r2SCAN+rVV10 run on pristine AlN(101̄0), surface N atom (bonded to 3 Al, and to Mo of the adsorbate; 0.1 Å above the adsorbate-free surface's top heavy atom) beside intact adsorbed MoO2Cl2, surface concentration Γ = 1.08 nm⁻² (remark: partly dissociated, with a bond stretched by over 18%; at best metastable, as a reacted form is lower) finished: length of the shortest nitrogen–aluminum bond = 1.96 angstrom, largest bond length d(N–Al) = 1.97 angstrom, N–Mo bond length to the adsorbate = 1.94 angstrom